First-principles data

Calculations on niobium vanadium boride (Nb11VB12) (space group No. 6) with r²SCAN yield a volume of 11.3 Å³ per atom. With r²SCAN, we obtain for Ni5Ge3 (space group C2/c) a volume of 12.1 Å³ per atom. Calculations on NaBaLaWO6 (space group No. 4) with r²SCAN+U yield a volume of 14.2 Å³ per atom. Calculations on sodium mercury telluride (Na4HgTe2) (space group No. 123) with r²SCAN+rVV10 yield a volume of 29.1 Å³ per atom. With r²SCAN, we obtain for yttrium hafnium fluoride (YHfF7) (space group No. 4) a volume of 15.3 Å³ per atom. Calculations on cadmium gold aluminum sulfide (Cd2AuAlS4) (space group No. 121) with r²SCAN yield a volume of 23.0 Å³ per atom. Calculations on vanadium nickel tin boride (VNi20Sn2B6) (space group No. 225) with r²SCAN yield a volume of 10.0 Å³ per atom. With HSE, we obtain for BaAcMgFeO5 (space group P4mm) a volume of 14.2 Å³ per atom. With r²SCAN+rVV10, we obtain for nickel tin antimonide (NiSn2Sb) (space group No. 122) a volume of 23.7 Å³ per atom. Calculations on CsTbS2 (space group R-3m) with r²SCAN+rVV10 yield a volume of 28.8 Å³ per atom. Calculations on cadmium indium zirconium sulfide (CdIn2ZrS6) (space group No. 141) with r²SCAN+rVV10 yield a volume of 23.7 Å³ per atom. With r²SCAN, we obtain for V2W4O17 (space group C2/m) a volume of 15.5 Å³ per atom. Calculations on radium bismuth telluride (RaBi2Te4) (space group No. 62) with r²SCAN+rVV10 yield a volume of 37.7 Å³ per atom. Calculations on Cr18Si5O33(CH3)5(BO3) (space group No. 146) with r²SCAN+U+rVV10 yield a volume of 11.1 Å³ per atom. With r²SCAN, we obtain for Hf2MoC3 (space group P-3m1) (no spin) a volume of 11.7 Å³ per atom. With r²SCAN+rVV10, we obtain for PdAg2Se (space group Cmcm) a volume of 18.1 Å³ per atom.